amorphous Nb0.8Si0.2O2.4 on 4H-SiC
functional: r2SCAN with hybrid band edges
remark: a learned potential made the glass; this method failed a lab check: barrier for electrons
electron barrier: -0.066 eV

MgTa2O6 (101) [P42/mnm] with a MoO2 (100) [P42/mnm] overlayer
functional: r2SCAN+rVV10 with HSE06 band edges
remark: this method failed a lab check: a barrier's change between two metals on one substrate
electron barrier: 1.67 eV
hole barrier: 2.77 eV

PdCu3 contact to AlGaAs2 (110)
functional: r2SCAN with HSE06 band edges
remark: this method failed its lab check
electron barrier: 1.00 eV
hole barrier: 0.74 eV

LaOCl (001) (matlockite structure) with a Sn (100) overlayer
functional: r2SCAN+rVV10 with HSE06 band edges
electron barrier: 1.77 eV

PbTi3O7 (001) [P21/m] with a Cu (111) [Fm-3m] overlayer
functional: r2SCAN+rVV10 with HSE06 band edges
remark: this method failed a lab check: a barrier's change between two metals on one substrate
electron barrier: 0.84 eV
hole barrier: 2.44 eV

Ag (110)–ZrS3 monolayer interface
functional: r2SCAN+rVV10 with HSE06 band edges
remark: this method failed a lab check: a barrier's change between two contacts, against spectra
electron barrier: 0.017 eV
hole barrier: 2.007 eV

Hf5Si3 contact to GaN (000-1)
functional: r2SCAN with HSE06 band edges
remark: this method failed its lab check
electron barrier: -0.03 eV
hole barrier: 3.18 eV

RhSi contact to Si (111), with Te segregated at the interface
functional: r2SCAN with HSE06 band edges
remark: this method failed its lab check
electron barrier: 0.24 eV
hole barrier: 0.88 eV

P4/mmm NbRu(101) on Pnma GeS(100)
functional: r2SCAN+rVV10 with HSE06 band edges
remark: this method failed a lab check: a barrier's change between two metals on one substrate
electron barrier: 0.71 eV
hole barrier: 0.98 eV

Rb2P3 (111) [Fmmm] with a MoP (10-10) [P-6m2] overlayer
functional: r2SCAN+rVV10 with HSE06 band edges
remark: this method failed a lab check: a barrier's change between two metals on one substrate
electron barrier: 1.12 eV
hole barrier: 0.23 eV

CoSi2 (111)–SnSe2 monolayer interface
functional: r2SCAN+rVV10 with HSE06 band edges
remark: this method failed a lab check: a barrier's change between two contacts, against spectra
electron barrier: 0.007 eV
hole barrier: 1.428 eV

CoAsS (010) [Pca21] with a MgAg (111) [Pm-3m] overlayer
functional: r2SCAN+rVV10 with HSE06 band edges
remark: this method failed a lab check: a barrier's change between two metals on one substrate
electron barrier: 0.79 eV
hole barrier: 0.99 eV

Sr3Ti2O7 (001) [I4/mmm] with a RuAl (110) [Pm-3m] overlayer
functional: r2SCAN+rVV10 with HSE06 band edges
remark: this method failed a lab check: a barrier's change between two metals on one substrate
electron barrier: 0.63 eV
hole barrier: 2.82 eV

LiF (001) (rock salt structure) with a Co (0001) overlayer
functional: r2SCAN+rVV10 with HSE06 band edges
electron barrier: 6.54 eV

RuTe2 (110) [Pa-3] with a Rh (110) [Fm-3m] overlayer
functional: r2SCAN+rVV10 with HSE06 band edges
remark: this method failed a lab check: a barrier's change between two metals on one substrate
electron barrier: -0.12 eV
hole barrier: 0.83 eV

BaSi contact to 3C-SiC (100)
functional: r2SCAN with HSE06 band edges
remark: this method failed its lab check
electron barrier: 0.35 eV
hole barrier: 1.87 eV

Ti5Si3 contact to H-terminated diamond (111)
functional: r2SCAN with HSE06 band edges
remark: this method failed its lab check
electron barrier: 4.77 eV
hole barrier: 0.52 eV

CoAl2O4 (100) [Fd-3m] with a CoS2 (100) [Pa-3] overlayer
functional: r2SCAN+rVV10 with HSE06 band edges
remark: this method failed a lab check: a barrier's change between two metals on one substrate
electron barrier: 2.80 eV
hole barrier: 2.29 eV

HfNi2Si2 contact to diamond (110)
functional: r2SCAN with HSE06 band edges
remark: this method failed its lab check
electron barrier: 4.34 eV
hole barrier: 0.96 eV

interfacial Zr_Pt in PtSi(001)/Si(001), 0.84×10¹⁴ per cm²
functional: DFT-r2SCAN
remark: the Fermi level reaches a band edge; an idealized interface; this method failed its lab check
electron barrier: 0.66 eV
hole barrier: 0.12 eV

La3In contact to 3C-SiC (110)
functional: r2SCAN with HSE06 band edges
remark: this method failed its lab check
electron barrier: 0.46 eV
hole barrier: 1.76 eV

Rh(001) on GeO2(100) (rutile structure)
functional: r2SCAN+rVV10 with HSE06 band edges
electron barrier: 0.81 eV

Rh(001) on SiO2(001) (α-cristobalite structure)
functional: r2SCAN+rVV10 with HSE06 band edges
electron barrier: 3.81 eV

YCo3 contact to 4H-SiC (0001)
functional: r2SCAN with HSE06 band edges
remark: this method failed its lab check
electron barrier: 1.17 eV
hole barrier: 1.97 eV